Task: estimate the DFT-LDA result for a free-standing 2D crystal of gold thallium bromide (AuTlBr4) (C2/m, no. 12) (2 layers).
Answer: calculated Eg 0.73 eV

Q: What does r2SCAN-L give for AuAg5 (Pm)?
A: The calculated Eg is 0.00 eV.

Q: What does rMS-RPBEl give for the (110) surface plane of TaNbMo2 intermetallic (P4/mmm, no. 123) (9.0 Å film)?
A: The calculated Eg is 0.00 eV.

Q: What does HSE give for NaHClBr (Cm, no. 8)?
A: The calculated Eg is 5.70 eV.

Q: What does HSE12 give for the (100) surface plane of Ag5Sn intermetallic (Cmmm, no. 65) (8.4 Å film)?
A: The calculated Eg is 0.00 eV.

Task: estimate the HSE result for the (111) surface of Cs2PoI6 (Fm-3m) (13.5 Å film).
Answer: calculated Eg 2.65 eV

Task: estimate the GGA-PBEsol result for KNaNb2O6 (sodium potassium niobate) (P4/mmm, no. 123).
Answer: calculated Eg 1.56 eV

Q: What does r2SCAN+D3(BJ)-ATM give for Cd5ZnS5Se (P2, no. 3)?
A: The calculated Eg is 1.57 eV.

Q: What does HSE12 give for a free-standing 2D crystal of Y2O2BrI (P4mm, no. 99) (2 layers)?
A: The calculated Eg is 4.80 eV.

Task: estimate the HSE result for the (0001) surface plane of MnCo3 intermetallic (R-3m, no. 166) (9.9 Å film).
Answer: calculated Eg 0.00 eV

Task: estimate the r2SCAN+D3(BJ)-ATM result for the ScAsS(100) surface (P4/nmm, no. 129) (5.5 Å film).
Answer: calculated Eg 0.00 eV

Task: estimate the GGA-PBEsol result for the (110) surface of MgHf2Zr (P4mm) (6.6 Å film).
Answer: calculated Eg 0.00 eV